Crystal  Space group  Method  Computed lowest direct bandgap [eV]
trigonal Mg2Zn4S5Te  P3  evGW0@r²SCAN  3.976